Simulation summary

Task: estimate the r²SCAN+U result for the strontium vanadium oxide SrV6O11 (Cc, monoclinic).
Answer: square root of the a-axis mean-square displacement of Sr at 298 K 0.099 Å, b-axis RMS displacement of Sr at 298 K 0.089 Å, rms thermal displacement of Sr atoms parallel to c at 298 K 0.090 Å, square root of the a-axis mean-square displacement of V at 298 K 0.061 Å, b-axis RMS displacement of V at 298 K 0.061 Å and rms thermal displacement of V atoms parallel to c at 298 K 0.065 Å

Task: estimate the r²SCAN result for catangasite (CTGS).
Answer: rms thermal displacement of Ca atoms parallel to c at 298 K 0.099 Å, r.m.s. amplitude of thermal vibration of Ca transverse to the c-axis at T = 298 K 0.139 Å, rms thermal displacement of Ga atoms parallel to c at 298 K 0.076 Å, r.m.s. amplitude of thermal vibration of Ga transverse to the c-axis at T = 298 K 0.081 Å, rms thermal displacement of Ta atoms parallel to c at 298 K 0.065 Å and r.m.s. amplitude of thermal vibration of Ta transverse to the c-axis at T = 298 K 0.074 Å